{"formula": "gas-phase reaction TiCl3(NEt2) → TiHCl3 + EtN=CHMe", "xc": "transition-state theory on r²SCAN-D4//PBE0-D3(BJ)", "remark": "not checked against measurements; the saddle lies below the separated products", "common logarithm of the unimolecular rate coefficient in the high-pressure limit (s⁻¹), 200 °C": -8.8, "common logarithm of the unimolecular rate coefficient in the high-pressure limit (s⁻¹), 300 °C": -4.9, "common logarithm of the unimolecular rate coefficient in the high-pressure limit (s⁻¹), 400 °C": -2.2}
{"formula": "OsAl", "sg": "Pm-3m", "case": "C trapped at a vacancy of Al, C next to 4 Os and 1 Al, including the vacancy's formation, C taken from CH4 with release of H2, removed Al referred to the pure element", "xc": "r²SCAN+rVV10 on rescaled r²SCAN geometries", "remark": "not checked against measurements", "solution energy without ZPE correction [eV]": 5.32, "energy of dissolution (r2SCAN ZPVE included) [eV]": 4.76}
{"formula": "TiN(100) (clean surface)", "case": "tricarbonyl(trimethylenemethane)ruthenium adsorbed on a full inhibitor layer of N,N-dimethylaniline (bound by PhNMe2 → C8H10N* + ½ H2; 2.2 per nm²), 1.78 nm² supercell", "xc": "r²SCAN+rVV10", "remark": "not checked against measurements; its electronic state is in doubt", "E_ads of the molecule (negative = bound) [eV]": -0.59}
{"formula": "wurtzite AlN doped with 29.2% Sc on the cation sites", "case": "fully relaxed, single Al34Sc14N48 SQS, single domain", "xc": "PBEsol", "elastic stiffness C11 [GPa]": 305, "elastic stiffness C12 [GPa]": 146, "elastic stiffness C13 [GPa]": 130, "elastic stiffness C33 [GPa]": 210, "elastic stiffness C44 [GPa]": 97}
{"formula": "vacuum-separated Hf0.5Zr0.5O2 (110) slab containing 6 cation planes and constructed from the tetragonal structure (space group P42/nmc)", "case": "indices in the a, b, c = 3.6, 3.6, 5.2 Å setting, Hf/Zr alternating plane by plane, after adsorption of 1 NH3 per side per 26 Å² cell", "xc": "HSE06 on r²SCAN+rVV10 geometries", "remark": "not checked against measurements; it may have no barrier to the lower form; sensitive to the arrangement of H; only metastable; the k-mesh can miss a band edge", "electron affinity from the bulk CBM, averaged over both surfaces [eV]": 1.48}
{"formula": "amorphous indium zinc oxide (In:Zn = 1:5 in atomic ratio) with interstitial hydrogen", "case": "simulation cell of 150 atoms, sample ID 4, Fermi level at the conduction band bottom, energies vs. ½H2", "xc": "HISS", "remark": "a learned potential made the glass; not checked against measurements", "formation energy at the most stable site in charge state +1 [eV]": -0.92, "formation energy at the most stable site in charge state -1 (hydride only at charge -1) [eV]": 0.25}
{"formula": "single Pt atom on freestanding 1T-PtS2 monolayer with one S vacancy in the top S layer", "xc": "HSE06+rVV10 on r²SCAN+rVV10 geometries", "remark": "not checked against measurements", "through-layer migration barrier for an atom landing on the upper face, relative to its landing site [eV]": 3.98, "bottom-to-top penetration barrier (Eb) from the as-landed adsorbed state [eV]": 1.92}
{"formula": "amorphous Al2O3 with 7.2 OH groups/nm²", "case": "N atom (bonded to 2 C and Si) of intact adsorbed SiH2(NMe2)2, surface coverage 0.90 nm⁻²", "xc": "r²SCAN on r²SCAN+rVV10 geometries", "remark": "one small patch, and a learned potential made the glass; the surface is metastable, as it has a lower form", "atoms-in-molecules (AIM) charge on N in the ground state [e]": -1.56, "atoms-in-molecules (AIM) charge on N with the core vacancy present and its charge counted [e]": -1.35, "gain in QTAIM electron population of the adsorbate due to the core hole (exaggerates the charge transfer)": 0.09}
{"formula": "perovskite SrTiO3 with 1 Hf for Ti in 4 formula units", "case": "(001) film at +2% biaxial strain, space group P1", "xc": "r²SCAN+rVV10", "remark": "not checked against measurements; for one orientation of the dopants", "mean distance between strontium and its coordinating neighbours [angstrom]": 2.753, "minimum first-shell bond length R_min of Sr [angstrom]": 2.577, "Sr effective coordination number": 10.5, "largest strontium shift from the ideal position [angstrom]": 0.15, "mean distance between hafnium and its coordinating neighbours [angstrom]": 2.062, "minimum first-shell bond length R_min of Hf [angstrom]": 2.036}
{"formula": "ZnInGaO4", "sg": "R3m", "case": "H on O's site, on the 3a site with 1 Ga + 3 Zn neighbours at a mean 1.98 Å", "xc": "DD-RSH-CAM + a hydrogenic model with r²SCAN's band mass", "remark": "the host's gap may be too wide; this method missed its lab check", "(+1/0) level relative to the valence band maximum [eV]": 4.44, "(+1/0) level's depth below the conduction band minimum [eV]": 0.03}
{"formula": "TS of the oxidative addition Co(CH2CHCH2)(CO)2(g) + H2O(g) → CoH(CH2CHCH2)(OH)(CO)2(g)", "case": "on the S = 0 spin surface", "xc": "ωB97X-D3(BJ)", "breaking O–H bond length [angstrom]": 1.56, "MBO(O–H) for the breaking bond": 0.24, "interatomic distance R(Co-O) of the incipient bond [angstrom]": 1.95, "MBO(Co···O) for the bond being formed": 0.70, "interatomic distance R(Co-H) of the incipient bond [angstrom]": 1.46, "MBO(Co···H) for the bond being formed": 0.61}
{"formula": "hydrogen-terminated Si(110) surface", "case": "cell's unreacted Si-H bonds (9, held in place) around the step H* + H* → H2(g) (at two bonded surface atoms (Ge-H and Ge-H)), cell area 1.3 nm²", "xc": "PBEsol Born charges", "remark": "not checked against measurements; the product may have lower forms; rough, from few k-points", "total IR int. of their str. modes (after step, out-of-plane E-field) [km/mol]": 66}